* PF3(a) → PF2(a) + F(a) on NiSi(111)-Ni/Si: harmonic transition-state theory on optB88-vdW//rev-vdW-DF2 (remark: the same calculation in rev-vdW-DF2 missed its lab check on barriers) log10 of the forward rate constant in s⁻¹ (200 °C) 5.5, log10 of the forward rate constant in s⁻¹ (300 °C) 6.8, log10 of the forward rate constant in s⁻¹ (400 °C) 7.7, log10 of the backward rate constant in s⁻¹ (300 °C, per site at unit coverages) -3.3, log10 of the reaction probability per collision from the gas (300 °C) -3.3
* gaseous NiBr, name: nickel monobromide: ωB97M-V//ωB97X-D3(BJ) (remark: not checked against measurements) vertical ionization energy 9.03 eV
* gaseous BH2(AsH3), name: (arsine)dihydridoboron: B2GP-PLYP-D3(BJ)//ωB97X-D3(BJ) (remark: not checked against measurements; the neutral has a lower form) vertical ionization energy 6.62 eV, adiabatic ionization energy 6.42 eV, adiabatic electron affinity (the anion is rearranged) 3.42 eV
* cubic Pd-Al compound PdAl (P213), vacancy-mediated Pd self-diffusion jump, jump vector (0.2, -0.3, 0.5) in fractional coordinates, jump length 3 Å: PBEsol + a wind-force scattering model (remark: the same calculation in r2SCAN missed its lab check; its sign is often wrong in transition metals) electron-wind coefficient K, the wind's effective charge times the resistivity (negative if pushed along the electron flow) (current along the jump) -267 μΩ cm
* near-interface N_O plus H in an a-Al2O3/a-InGaZnO4 stack, 2.5 Å deep in a-InGaZnO4, measured from interface 1: hybrid DFT (HSE06) (remark: one site in one model; includes a wider rearrangement of the stack; its depth differs with its charge; the passivant doesn't stay bonded at the defect; not checked against measurements) binding energy (positive if bound) relative to a free H atom (charge +3 before and after) 3.36 eV, binding energy (positive if bound) relative to a free H atom (Fermi level at the VBM of amorphous InGaZnO4) 5.52 eV, binding energy (positive if bound) relative to a free H atom (Fermi level at mid-gap of amorphous InGaZnO4) 4.20 eV
* amorphous Al2O3 with 7.2 OH per nm², reaction O-H* + Ta(NMe2)5 → O-Ta(NMe2)4* + HNMe2 (Ta(NMe2)5 = pentakis(dimethylamido)tantalum), 1.11 nm² cell: optB88-vdW//r2SCAN+rVV10 (remark: not checked against measurements; one patch of a glass that a learned potential made; other bonds change too; the slab has a lower form) reaction energy (from the separated reactants to the adsorbed products) -2.43 eV, reaction energy (from the separated reactants to the separated products) -1.45 eV, desorption energy of the gaseous product 0.97 eV
* the reaction RuO(cymene)* → RuO* + cymene* on Ru(0001), cymene: p-cymene: optB88-vdW//rev-vdW-DF2 (remark: this method puts whole depositions too far uphill) reaction energy (each species adsorbed separately) -0.12 eV
* gaseous TiCl4(AsH3)⁺, doublet, cation of: (arsine)tetrachlorotitanium: ωB97X-D3(BJ) Hirshfeld charge on the Ti atom 0.43 e, least positive Hirshfeld charge on one Cl atom -0.03 e, most positive Hirshfeld charge on one Cl atom 0.00 e, Hirshfeld charge on the arsine ligand 0.67 e, Hirshfeld spin population on the Ti atom 0.00, lowest Hirshfeld spin population on one Cl atom 0.00
* AlB2-type YB2, r²SCAN geometry: r2SCAN + Boltzmann transport with a constant relaxation time (remark: this method missed its lab check on Hall coefficients for a constant mean free path; the mean Hall coefficient's sign depends on the scattering that is assumed) ordinary weak-field Hall coefficient at 295 K (negative if electron-like) (field along a) 1.56 ×10⁻¹⁰ m³/C, ordinary weak-field Hall coefficient at 295 K (negative if electron-like) (field along c) -0.332 ×10⁻¹⁰ m³/C, ordinary weak-field Hall coefficient at 295 K (negative if electron-like) (averaged over directions) 0.933 ×10⁻¹⁰ m³/C
* gaseous SiF(NMe2)3, name: tris(dimethylamino)fluorosilane: ωB97M-V//ωB97X-D3(BJ) change in the cation's energy on relaxing from the neutral's geometry -0.77 eV
* amorphous multicomponent oxide with In, Ga and Zn cations in a mole ratio of 1:4:1, O vacancy holding two H (charge +1; as two H on metals; the missing O was bonded to 3 Ga and 1 Zn; nearest metals Ga at 1.8 Å, Ga at 2.0 Å, Ga at 2.4 Å, Zn at 2.5 Å and Ga at 3.5 Å): DFT (r2SCAN) (remark: not checked against measurements; a learned potential made the glass; the structure isn't a minimum in HSE06; this form is never the stable one in HSE06) standard deviation of the whole ESR pattern from In, Ga and H hyperfine splittings 19.1 mT, standard deviation of the whole ESR pattern from In, Ga and H hyperfine splittings (without the nucleus that adds most) 1.8 mT, participation ratio of the spin (as a share of a cell of about 170 atoms) 0.028
* Br⁺ fragment ion production via e⁻ + RuOBr3 → RuOBr2 + Br⁺ + 2e⁻ in the gas phase: B2GP-PLYP-D3(BJ)//ωB97X-D3(BJ) (remark: not checked against measurements; a ground state's spin is unsure) thermochemical threshold energy at 0 K 13.68 eV
* pair of neutral Si and Cu atoms in vacuum, zero of energy at infinitely separated atoms, lowest electronic state obtained: scalar-relativistic PBE0 (remark: not checked against measurements) interaction energy (0.2 Å apart) 7741.7 eV, interaction energy (0.25 Å apart) 4886.2 eV, interaction energy (0.3 Å apart) 3189.7 eV, interaction energy (0.35 Å apart) 2160.3 eV, interaction energy (0.4 Å apart) 1502.0 eV, interaction energy (0.45 Å apart) 1073.2 eV
* cubic potassium boride KB6 (Pm-3m), r²SCAN geometry: PBEsol + Boltzmann transport with a constant relaxation time (remark: the same calculation in r2SCAN missed its lab check on Hall coefficients for a constant mean free path) ordinary weak-field Hall coefficient at 295 K (negative if electron-like) 3.08 ×10⁻¹⁰ m³/C
* a shorted capacitor of polar (Pca21) Hf0.5Zr0.5O2 (001) between RhAl(110) electrodes, 8 cation planes thick, ordered alloy, CsCl-type RhAl strained to fit the film, abrupt single-domain model, polarization counted from cubic fluorite, polarized from bottom to top, with one O vacancy in the outermost layer at the bottom interface, one per 79 Å², neutral cell: RPBE on r2SCAN+rVV10 geometries (remark: not checked against measurements) vacancy formation energy (relative to O2 at 0 K, uncorrected) 2.85 eV
* PtSi (Pnma), (001) surface, outer planes as cut: Pt/Si/Si/Pt at depths of 0.0/0.7/1.7/2.3 Å, axes: 5.7 × 3.6 × 6.0 Å: r2SCAN+rVV10//rev-vdW-DF2 (remark: not checked against measurements) work function 4.89 eV [observed: PtSi (Pnma): work function = 5.4 eV (300 K)]
* thermal ALD cycle MoOCl3 / purge / N2H4 / purge for Mo on Mo(110), doses: 10 Pa for 2 s then 100 Pa for 10 s, with 5 s purges: a mean-field microkinetic model on r2SCAN+rVV10//rev-vdW-DF2 (worse than guessing on published processes) (remark: this model missed its lab check; saturation is unsure, as dense layers rebuild the surface; no growth of Mo, with solid MoN favoured; that may be false, as this functional puts deposition too far uphill; not yet steady) net Mo growth per cycle (100 °C) 0.00 atoms/nm²
* ZB AlN containing 8.33% zinc and 8.33% titanium (cation basis), zero stress, one Al40Zn4Ti4N48 special quasirandom structure (SQS): r2SCAN+rVV10 (remark: the same calculation in HSE06 missed its lab check) calculated band gap (counting any defect levels) 1.90 eV
* cubic InP (F-43m), Fe in an interstitial position, chemical potentials referenced to the elemental phases: r2SCAN+rVV10 with HSE06 band edges (remark: a lower state may be missing; not checked against measurements) formation energy with Fermi level in mid gap 1.85 eV, most stable charge with Fermi level in mid gap 1 e
* gas-phase Si2H6 oxidative addition at (acac)Ir(COD) forming (acac)Ir(SiH3)2(COD), acac: acetylacetonate, cod: 1,5-cyclooctadiene: ωB97X-D3(BJ) Hirshfeld charge on the Ir in the first reactant 0.20 e, Si-Si distance (reacting bond in the second reactant) 2.33 Å, Si-Si Mayer bond order (reacting bond in the second reactant) 0.95, Hirshfeld charge on the Si at the reaction site in the second reactant 0.2 e
* tetragonal Cu-Al compound CuAl2 (I4/mcm), substitutional In on the Cu site, chemical-potential range limited by precipitation of the pure elements or by vacancies forming spontaneously, without other compounds as competing phases: optB86b-vdW on r2SCAN geometries (remark: not checked against measurements) solution energy (Cu-rich, In from bulk In) 1.83 eV, solution energy (Al-rich, In from bulk In) 1.35 eV
* the gas-phase dissociative electron attachment e⁻ + GaH2(AsH3) → GaH(AsH3) + H⁻: r2SCAN-D4//ωB97X-D3(BJ) (remark: not checked against measurements) thermochemical threshold energy at 0 K 1.36 eV
* amorphous multicomponent oxide with In, Ga and Zn cations in a mole ratio of 1:3:6, O atom (neighbours Ga at 1.81 Å (which has 4 O), Zn at 1.88 Å (4 O), Zn at 1.91 Å (4 O); 2.96 Å from the defect) at an O vacancy (charge +2; the missing O was bonded to 1 Ga and 3 Zn; nearest metals Zn at 2.0 Å, Zn at 2.5 Å, Zn at 2.7 Å, Ga at 2.8 Å and Ga at 3.1 Å): DFT (r2SCAN) (remark: not checked against measurements; a learned potential made the glass; includes a lasting rearrangement of the glass; without the cell's charged background, about 0.2 eV higher per unit of positive charge; with the core hole its sign may differ) initial-state O 1s binding-energy shift (relative to its element's mean in the defect-free film) -0.52 eV, initial-state O 1s binding-energy shift (relative to the same atom without the defect) -0.92 eV
* gas-phase reaction WCl5 + Si(OH)(OSiH3)3 → W(OSi(OSiH3)3)Cl4 + HCl, second reactant: a molecular model of a lone silanol; surface modeled: silica: PW6B95-D3(BJ)//ωB97X-D3(BJ) (remark: not checked against measurements; strong spin-orbit coupling is left out) reaction enthalpy at 298 K -55.5 kJ/mol
* amorphous phase of InGaZnO4 (3 K/ps quench), O atom (bonded to 4 In and 1 Zn at 2.09 to 2.37 Å), melt-quench model no. 7, without defects: r2SCAN with semicore states (remark: such values missed their lab check; a learned potential made the glass; the sign means little, as η is near 1) quadrupole coupling C_Q of ¹⁷O 0.76 MHz
* zinc-blende GeSi (F-43m), Ce on Ge's site: DFT (r2SCAN) Bader charge of the Ce atom (defect charge +1) 1.42 e, Bader charge of the Ce atom (defect charge 0) 1.40 e, Bader charge of the Ce atom (defect charge -1) 1.41 e
* amorphous indium zinc oxide (In:Zn = 1:1 in atomic ratio) with interstitial hydrogen, model 1 (162 atoms/cell): HISS (remark: a learned potential made the glass; not checked against measurements) transition level below conduction band (+1/-1, between each charge's most stable site, counting only the hydride at -1) -0.72 eV, transition level below conduction band (+1/-1, between each charge's most stable site) -0.06 eV
* one Pt atom on free-standing monolayer 1H-MoS2 with one S vacancy in the upper face, at 6% biaxial tension, where it lands from above: r2SCAN+rVV10 Bader charge of Pt -0.44 e, Hirshfeld moment of Pt 0.00 μB, net spin moment 0 μB, shortest Pt-Mo distance 2.62 Å
* threefold-coordinated Si atom bonded to two Si and one O, close to the HfSiO4/Si(001) interface, 0.6 Å into the Si from interface 2, the lower (001) face of Si against HfSiO4, total charge 0, reaction: Si• + H2O → Si-OH + H: DFT (r2SCAN) (remark: one path at one site in one model; the bonds that change differ from those named; the released atom ends up bonded, not free; the products have a lower arrangement; not checked against measurements) energy of the final state relative to the neutral dangling bond alone and H2O in the gas -0.54 eV
* bare W(110), C atom (in C4H10Ga; bonded to 2 H, C and Ga) of reacted GaEt3 (split into C4H10Ga (on W) and C2H5 (on W)), coverage 0.88 per nm²: PBEsol ΔSCF on r2SCAN+rVV10 geometries (remark: not checked against measurements; other products may be lower) core-level C 1s binding-energy shift (relative to C bonded to 2 H, C and Ga in gaseous GaEt3, after adding the adsorbate-free surface's work function) -0.94 eV
* amorphous SiO2 with 4.1 OH per nm², reaction [C4H9O3P]H* + Hf(NEtMe)4 → [C4H9O3P]Hf(NEtMe)3* + HNEtMe (Hf(NEtMe)4 = tetrakis(ethylmethylamido)hafnium) at a full inhibitor layer of butylphosphonic acid (bound by BuPO3H2 + OH* → PC4H10O3* + H2O; 3.4 per nm²), 1.45 nm² cell: rev-vdW-DF2//r2SCAN+rVV10 (remark: not checked against measurements; a chelated product may be lower; one patch of a glass that a learned potential made; the slab has a lower form) reaction energy (from the separated reactants to the adsorbed products) -1.55 eV, reaction energy (from the separated reactants to the separated products) -1.31 eV
* Pca2₁ Hf0.5Zr0.5O2 with La on 12.5% and Ta on 12.5% of the cation sites, zero stress, one Hf12Zr12La4Ta4O64 special quasirandom structure (SQS): DFT (PBEsol) (remark: not checked against measurements; the polar phase is strongly distorted) lattice constant a 5.348 Å, lattice constant b 5.100 Å, lattice constant c 5.151 Å